Simulation summary

With r²SCAN+rVV10, we obtain for cubic La₂O₃ (110) on a LaTaO₄ (100) substrate a separation work of 2.06 J/m^2, a closest atomic contact across the interface of 2.33 Å and an interface dipole potential of -1.58 eV.